| compound | space group | system | method | remark | result |
|---|---|---|---|---|---|
| hydroxylated (0001) surface of wurtzite ZnO with 5.6 bridging OH groups per nm² | - | surface O atom (bonded to H and 2 Zn; accepting an H bond from O; 0.2 Å above the adsorbate-free surface's top heavy atom) beside the adsorbed product of the step O-H* + InMe3 → O-InMe2* + CH4, coverage 0.92 × 10¹⁴ cm⁻² | r²SCAN on r²SCAN+rVV10 geometries | the slab has an unscreened polarization field; the product may have lower forms | Bader atomic charge q(O) in the electronic ground state -1.30 e; final-state Bader charge of O, including the core-hole charge -0.81 e |
| gallium arsenide (GaAs) | F-43m | substitutional O on the As site at the (111) intrinsic stacking fault, charge state +1 | r²SCAN (VASP) | - | oxygen Bader net charge at the nearest site to the fault plane -1.2 e; closest oxygen–gallium contact at the position nearest the plane of the fault 2.018 Å; off-site shift Δr(O) at the site closest to the fault 0.54 Å; Q_Bader(O), far from the fault -1.2 e; d_min(O–Ga) far from the fault 2.021 Å; off-center displacement of O far from the fault 0.48 Å |
| IGZO (InGaZnO4) | P2/m | H_i, Ga/Zn row ordering, q = +1 | r2SCAN | - | mean Bader charge on 2 O atoms at 3.5 Å from the defect centre -1.30 e; mean Bader charge on 7 O atoms at 3.6 Å from the defect centre -1.30 e; Q_Ga (Bader, single atom at r = 3.6 Å from the defect centre) 1.90 e |
| Ir(111), with a quarter layer of O in fcc hollows (2×2) | - | surface O atom (bonded to Ir, and to Si of the adsorbate; 0.8 Å above the adsorbate-free surface's top heavy atom) beside reacted Si(OEt)4 (split into C6H15O3Si (on Ir and O) and C2H5O (on Ir)), coverage 0.98 per nm² | r²SCAN on r²SCAN+rVV10 geometries | other products may be lower | Bader atomic charge q(O) in the electronic ground state -1.30 e; final-state Bader charge of O, including the core-hole charge -0.82 e |
| hydroxylated monoclinic ZrO2(-111), with 4.5 bridging OH per nm² | - | O atom (in C2F3O2; bonded to C, and to Zr of the surface; one of 2 alike) of the adsorbed product of the step OH* + CF3COOH → O2CCF3* + H2O, coverage 0.75 per nm² | r²SCAN on r²SCAN+rVV10 geometries | the product may have lower forms | Bader atomic charge q(O) in the electronic ground state -1.26 e; final-state Bader charge of O, including the core-hole charge -0.73 e; adsorbate's uptake of Bader electrons in response to core ionisation (overstates the charge transfer) 0.18 |
| Ni | Fm-3m | O trapped at a vacancy, ferromagnetic, O next to 4 Ni | RPBE | - | O Bader charge -0.91 e; V_Bader(O) 9.5 Å³; μ(O) 0.17 μB; change in total magnetic moment relative to the perfect crystal -0.3 μB |
| Al3Sc | Pm-3m | O trapped at a vacancy of Al, O next to 3 Al and 2 Sc | r2SCAN | - | O Bader charge -1.82 e; V_Bader(O) 13.5 Å³ |
| hydroxylated MgO(111) substrate with 13.1 × 10¹⁴ bridging OH groups/cm² | - | surface O atom (bonded to 2 H; accepting 2 H bonds from O, donating an H bond to F; 2.3 Å above the adsorbate-free surface's top heavy atom) beside reacted HF (split into F (on Mg) and H2O (with OH from the slab, with no bond to the surface)), coverage 1.09 × 10¹⁴ cm⁻² | r²SCAN on r²SCAN+rVV10 geometries | other products may be lower | Bader atomic charge q(O) in the electronic ground state -1.28 e; final-state Bader charge of O, including the core-hole charge -0.81 e |
| bare Rh(111) | - | O atom (bonded to 3 Rh of the surface; one of 2 alike) of the adsorbed product of the step O2 → O* + O* (O2 dissociates at its O-O bond), coverage 1.01 per nm² | r²SCAN on r²SCAN+rVV10 geometries | the product may have lower forms | Bader atomic charge q(O) in the electronic ground state -0.75 e; final-state Bader charge of O, including the core-hole charge -0.61 e; adsorbate's uptake of Bader electrons in response to core ionisation (overstates the charge transfer) 0.87; peak-to-peak variation of the initial-state oxygen 1s shift among like atoms 0.05 eV |
| amorphous Al2O3 between W(110) electrodes with 6.2 more O per nm² | - | O atom (bonded to 1 Al at 1.74 Å and 3 W at 2.03 to 2.41 Å; 1.2 Å outside the electrode's outer plane) in a stack | r2SCAN | one small model of the interface; the stack has a lower, rebuilt form | net atomic charge of O from Bader analysis of the ground state -1.42 e |
| OH-terminated amorphous HfO2 (6.7 OH nm⁻²) | - | surface O atom (bonded to 2 H and Hf; donating an H bond to O; 1.2 Å below the adsorbate-free surface's top heavy atom) beside intact adsorbed HF, coverage 0.84 × 10¹⁴ cm⁻² | r²SCAN on r²SCAN+rVV10 geometries | one small patch, and a learned potential made the glass; partly dissociated, with a bond stretched by over 18%; at best metastable, as a reacted form is lower | Bader atomic charge q(O) in the electronic ground state -1.36 e; final-state Bader charge of O, including the core-hole charge -0.81 e |
| HZO (HfZrO4) | Pc | C_O-V_O associate, polar o-phase, Hf/Zr on alternating (001) planes, q = +2, at sites O (2 Hf at 2.04–2.14 Å, 1 Zr at 2.17 Å) and O (2 Zr at 2.03–2.16 Å, 1 Hf at 2.13 Å) | r2SCAN | - | Q_O (Bader, single atom at r = 4.1 Å from the defect centre) -1.33 e; Q_O (Bader, single atom at r = 4.2 Å from the defect centre) -1.33 e; Q_O (Bader, single atom at r = 5.3 Å from the defect centre) -1.33 e; Q_O (Bader, single atom at r = 5.8 Å from the defect centre) -1.32 e |
| alpha-quartz SiO2 | P3221 | F on O's site next to a vacancy of Si, charge -3 | r2SCAN | - | Q_O (Bader, single atom at r = 0.8 Å from the defect centre) -1.61 e; mean Bader charge on 2 Si atoms at 1.7 Å from the defect centre 3.22 e; Q_O (Bader, single atom at r = 2.0 Å from the defect centre) -1.60 e; Q_O (Bader, single atom at r = 2.5 Å from the defect centre) -1.60 e; Q_O (Bader, single atom at r = 2.6 Å from the defect centre) -1.62 e; Q_O (Bader, single atom at r = 2.9 Å from the defect centre) -1.62 e |
| beta-gallium(III) oxide | C2/m | Zr_Ga, charge +1, on the Ga site with 6 O at 1.94 to 2.07 Å, atom: O with 2 Ga at 1.86 to 1.98 Å and 1 Zr at 2.02 Å, 2.0 Å from the defect | r2SCAN | - | ground-state q_Bader(O) -1.30 e; Bader charge difference Δq of O (defective minus pristine crystal) 0.00 e |
| orthorhombic Hf0.5Zr0.5O2 capacitor with TiN(111) electrodes and an excess of 5.6 oxygen atoms per nm² | - | O atom (bonded to 1 Ti at 1.92 Å and 2 Zr at 2.01 to 2.07 Å; 1.9 Å into the orthorhombic Hf0.5Zr0.5O2 from the electrode's outer plane that the polarization points away from) in a stack | r2SCAN | one small model of the interface; the oxide has a head-to-head domain wall | net atomic charge of O from Bader analysis of the ground state -1.28 e; change in the atom's electron count on creating its core hole, for bands within about 1 eV of the Fermi level -0.01 |
| dimer-reconstructed Si0.5Ge0.5(100) bearing OH on Si and H on Ge in all dimers, in an alternating left-right pattern along the row | - | surface O atom (bonded to Si, and to Hf of the adsorbate; level with the adsorbate-free surface's top heavy atom) beside the adsorbed product of the step O-H* + Hf(NMe2)4 → O-Hf(NMe2)3* + HNMe2, coverage 0.82 × 10¹⁴ cm⁻² | r²SCAN on r²SCAN+rVV10 geometries | one random arrangement of the alloy; the product may have lower forms | Bader atomic charge q(O) in the electronic ground state -1.50 e; final-state Bader charge of O, including the core-hole charge -0.88 e |
| corundum (aluminum oxide) | - | C_Al-N_O associate, charge state -2 | r2SCAN | - | net Bader charge of one oxygen atom located 2.7 Å from the center of the defect, for the higher-valued of 2 kinds of site there -1.60 e; mean Bader charge on 2 O atoms at 2.8 Å from the defect centre -1.68 e; Q_O (Bader, single atom at r = 2.9 Å from the defect centre) -1.68 e; mean Bader charge on 2 O atoms at 3.1 Å from the defect centre -1.67 e; Q_Al (Bader, single atom at r = 3.3 Å from the defect centre) 2.52 e; Q_O (Bader, single atom at r = 3.4 Å from the defect centre) -1.64 e |
| indium phosphide (InP) | F-43m | substitutional O on the P site at the (111) intrinsic stacking fault, charge state +1 | r²SCAN (VASP) | - | oxygen Bader net charge at the nearest site to the fault plane -1.1 e; closest oxygen–indium contact at the position nearest the plane of the fault 2.358 Å; off-site shift Δr(O) at the site closest to the fault 0.01 Å; Q_Bader(O), far from the fault -1.1 e; d_min(O–In) far from the fault 2.359 Å; off-center displacement of O far from the fault 0.01 Å |
| Si(100)-(2×1):H with H–Si–Si–H dimers | - | O atom (bonded to 2 Si of the surface; accepting an H bond from O) of reacted H2O2 (split into O (on Si) and H2O (with no bond to the surface)), coverage 0.85 × 10¹⁴ cm⁻² | r²SCAN on r²SCAN+rVV10 geometries | other products may be lower | Bader atomic charge q(O) in the electronic ground state -1.63 e; final-state Bader charge of O, including the core-hole charge -0.96 e; adsorbate's uptake of Bader electrons in response to core ionisation (overstates the charge transfer) 0.30 |
| monoclinic HfO2(010) between W(110) electrodes with 5.6 more O per nm² | - | O atom (bonded to 2 Hf at 1.99 Å with an angle of 109°; 2.0 Å from the defect's centre; 1.8 Å into the monoclinic HfO2(010) from the electrode's outer plane) at a W vacancy (in the electrode's outer plane) in a stack | r2SCAN | one small model of the interface | net atomic charge of O from Bader analysis of the ground state -1.29 e; change in the atom's electron count on creating its core hole, for bands within about 1 eV of the Fermi level 0.00 |
| hydroxyl-terminated hexagonal La2O3(0001) with a surface OH density of 10.0 nm⁻² | - | surface O atom (bonded to H and 3 La; 0.3 Å below the surface's top heavy atom; one of 10 alike) | r²SCAN on r²SCAN+rVV10 geometries | one of several forms of this termination; the surface is metastable, as it has a lower form; a little less sure, as it converged slowly | final-state Bader charge of O, including the core-hole charge -0.83 e |
| p(2×1)-O/Mo(110) (0.5 ML, threefold hollow) | - | O atom (in C2F3O2; bonded to C, and to 3 Mo of the surface) of reacted CF3COOH (split into C2F3O2 (on Mo) and H (on Mo)), coverage 0.89 × 10¹⁴ cm⁻² | r²SCAN on r²SCAN+rVV10 geometries | other products may be lower | Bader atomic charge q(O) in the electronic ground state -1.22 e; final-state Bader charge of O, including the core-hole charge -0.76 e; adsorbate's uptake of Bader electrons in response to core ionisation (overstates the charge transfer) 0.44 |
| rutile SnO2 | P42/mnm | Ga on Sn's site, charge -1 | r2SCAN | - | mean Bader charge on 6 O atoms at 2.0 Å from the defect centre -1.29 e; mean Bader charge on 2 Sn atoms at 3.1 Å from the defect centre 2.57 e; mean Bader charge on 4 O atoms at 3.6 Å from the defect centre -1.29 e; mean Bader charge on 3 Sn atoms at 3.7 Å from the defect centre 2.57 e |
| alpha-quartz germania | - | V_O, charge state +2 | r2SCAN | - | Q_O (Bader, single atom at r = 4.4 Å from the defect centre) -1.27 e; Q_O (Bader, single atom at r = 4.7 Å from the defect centre) -1.28 e; Q_Ge (Bader, single atom at r = 4.8 Å from the defect centre) 2.50 e; Q_O (Bader, single atom at r = 5.2 Å from the defect centre) -1.28 e; Q_Ge (Bader, single atom at r = 5.8 Å from the defect centre) 2.50 e; Q_Ge (Bader, single atom at r = 6.0 Å from the defect centre) 2.50 e |